{"formula": "α-cristobalite SiO2(101) with 4.9 single silanols per nm²", "case": "etch step (*O)2(*S)SiF + H2O(g) → (*O)(*S)SiF(OH) + *OH (H2O breaking the Si-O back bond; S in place of one of the site's O neighbours), 1.63 nm² cell", "xc": "r2SCAN+rVV10", "remark": "this method missed its lab check on barriers", "reaction barrier with respect to the adsorbed reactant [eV]": 1.83, "transition-state energy vs. reactants at infinite separation [eV]": 1.18, "reverse activation energy [eV]": 0.87}
{"formula": "H-terminated Si(110)", "case": "reaction SiH4(g) + H* → SiH3* + H2(g) (exchange with a surface group; the molecule's Si atom gives one of its own H atoms to the leaving group, and takes the surface's) at a surface Si atom, slab model with a 1.25 nm² lateral cell", "xc": "ωB97M-V//r2SCAN+rVV10", "remark": "not checked against measurements", "activation energy with respect to the adsorbed reactant [eV]": 2.49, "saddle-point energy relative to the separated reactants [eV]": 2.32, "reverse activation energy from the adsorbed products [eV]": 2.35, "energetic span of the reaction path, desorption included (largest rise from any state to a later one) [eV]": 2.49}